Simulation summary

HSE06 hybrid DFT run on D023 MnPd3 (remark: not the ground state; doubtful: it includes the strain energy of another functional's geometry) finished: formation energy = -0.50 eV/atom
DFT (PBEsol) run on PdPt2Al (P4/mmm) finished: formation energy = -0.69 eV/atom
r2SCAN+rVV10 run on CSe2 (Cmce) finished: formation energy = 0.68 eV/atom
optPBE-vdW run on Ca5Au2 (C2/c) (remark: doubtful: it includes the strain energy of another functional's geometry) finished: formation energy = -0.60 eV/atom
DFT-LDA run on FeIr4In3 (P4/mmm) finished: formation energy = 0.02 eV/atom
MS-PBEl run on AgInSn (R3m) finished: formation energy = 0.05 eV/atom
DFT (PBEsol) run on MgZn3S2TeSe (Pm) finished: formation energy = -0.76 eV/atom
mBEEF run on PbBPO5 (P3221) finished: formation energy = -2.35 eV/atom